DFT results

formula & space group & theory & absorption cross section per particle volume (C$_{abs}$/V) for a small sphere immersed in water, 400 to 700 nm [μm²/μm³] & absorption cross section per particle volume (C$_{abs}$/V) for a small sphere immersed in water, 700 to 1350 nm [μm²/μm³] \\
\hline
Co-Ni-Al compound Co$_{2}$NiAl$_{4}$ & #166 & r²SCAN & 23 & 5.0 \\
SrPt2CuGa & I-4m2 & r²SCAN & 18 & 8.3 \\
Pd4Pt2In & C2/m & r²SCAN & 16 & 3.0 \\
Mg-Ir-Ag compound Mg$_{8}$IrAg$_{2}$ & #12 & r²SCAN & 17 & 3.5 \\
Ti2Co2Pt2ZnAl & P-4m2 & r²SCAN & 9.0 & 3.4 \\
MgPt4CuAl2 & R-3m & r²SCAN & 24 & 4.8 \\
Mg-Zn-Ga compound Mg$_{12}$ZnGa$_{3}$ & #123 & r²SCAN & 7.6 & 1.8 \\
Pd-Cu-Ag compound Pd$_{3}$Cu$_{4}$Ag & #139 & r²SCAN & 21 & 4.3 \\
La4Ru2Zn & R-3m & r²SCAN & 13 & 5.9 \\
Mn-Co compound MnCo & #221 & r²SCAN & 8.9 & 8.0 \\
Sc-Ag-In compound Sc$_{2}$AgIn & #123 & r²SCAN & 20 & 6.0 \\
La-Pd-Al compound La$_{2}$PdAl & #123 & r²SCAN & 18 & 4.8 \\
Sc3Pt4Si4 & Immm & r²SCAN & 12 & 4.0 \\
Sr2Pd2Pt & C2/c & r²SCAN & 18 & 6.6 \\
La-Rh-Zn-Ga compound La$_{2}$RhZn$_{3}$Ga$_{4}$ & #115 & r²SCAN & 17 & 5.1 \\
BaNi$_{3}$Si$_{2}$ (barium nickel silicide) & #12 & r²SCAN & 26 & 6.2 \\